First-principles data

At the vdW-DF-cx level, a (11-20) slab of RhCo (space group P-6m2) (slab thickness = 3.9 Å) (remark: doubtful: it includes the strain energy of another functional's geometry) shows a γ<sub>surf</sub> of 3.1 J m⁻².

According to rev-vdW-DF2, a (110) slab of Li<sub>2</sub>LuIn (space group Fm-3m) (slab thickness = 9.6 Å) (remark: doubtful: it includes the strain energy of another functional's geometry) has a γ<sub>surf</sub> of 1.0 J m⁻².

According to r²SCAN, the (010) surface of Sc2In3AlN6 (space group C2/m) (9.6 Å film) has a γ<sub>surf</sub> of 2.0 J m⁻².

According to SCAN, a (100) slab of ordered Cs<sub>0.5</sub>Li<sub>0.5</sub>Br (space group P4/nmm) (slab thickness = 15.7 Å) (remark: doubtful: it includes the strain energy of another functional's geometry) has a γ<sub>surf</sub> of 0.2 J m⁻².